Simulation summary

Compound & Space group & Case & Theory & Remark & Result \\
\hline
tetragonal Cs2CaCl2I2(100) surface & No. 139 & 5.4-Å-thick slab & PBEsol+D3(BJ) & - & surface energy σ 0.4 J m-2 \\
tetragonal Mg2PdSn2 & No. 141 & - & r2SCAN+D3(BJ)-ATM & - & formation energy -0.4 eV/atom \\
VNbO4 & C2/c & - & PBEsol+DMFT & - & largest lasting magnetic moment of any d shell in the paramagnetic regime 1.937 μ_B; maximum equal-time d-shell moment 2.148 μ_B \\
monoclinic AgBi2S3F(010) surface & No. 11 & 7.9-Å-thick slab & HSEsol+SOC & - & calculated lowest direct bandgap 1.740 eV \\
monoclinic Bi4Sb2SeTe8 & No. 8 & two-dimensional (2D) nanosheet, layer number N = 1 & SevenNet-0+D3(BJ) (machine-learned potential) & - & cleaving energy 0.4 J m-2 \\
MgF2 (magnesium fluoride) & - & thin (110)-oriented layer, ~10 Å thick, outermost F replaced by Br & HSE06 & - & calculated band gap 2.4 eV \\
Na3Bi3ZrS8 & R-3m & - & mBEEF & doubtful & me* 0.44 m_0 \\
Hf2S3Se & - & neutral Hf vacancy (next to 3 S and 3 Se) in a sheet, 36-atom cell & HSEsol & - & calculated widest DOS gap near the Fermi level EF 0.922 eV; highest spin magnetic moment among all atomic sites 0.499 μ_B \\